We ran DFT-r2SCAN on B2 Ga2 Nb1 Ta3 (P3m1, no. 156) and found that its occupation n_4p per Ga atom is 2.2, its barycentre of the filled part of the Ga 4p band referenced to the Fermi energy is -2.80 eV, its occupation n_2p per B atom is 2.5 and its barycentre of the filled part of the B 2p band referenced to the Fermi energy is -3.24 eV.
When Fe4 Ga1 V1 (Cmmm, no. 65) is calculated with DFT-r2SCAN, the perceptual lightness L* is 79, the CIE 1976 a* coordinate is 1, the yellowness (b*) is 0.00 and the chroma in the CIE L*a*b* colour space is 1.